Crystal, Space group, System, Theory, Remark, Maximum zone-center phonon frequency (no LO-TO splitting) [cm-1]
Si2SnGeO8, Cmm2, -, MACE-MPA-0 (machine-learned potential), without LO-TO splitting, 868
ordered In0.5Ga0.5Sb, P3m1, -, r2SCAN+rVV10, without LO-TO splitting, 212
Ag2Bi, P6/mmm, -, PBE+D3(BJ), without LO-TO splitting, 137
MoSiC2, P63mc, -, r2SCAN+D3(BJ), without LO-TO splitting, 787
K2TaNbO6, P4/mmm, under biaxial strain of -1% in the (001) plane, PBEsol, without LO-TO splitting, 809
AgScSTe, P1, -, PET-OMat-S (machine-learned potential), without LO-TO splitting, 343
HfWO5, I4mm, -, PET-OMat-S (machine-learned potential), without LO-TO splitting, 991
ordered Cd0.5Zn0.5O, R3m, under biaxial strain of -1% in the (11-20) plane, PBE, without LO-TO splitting, 520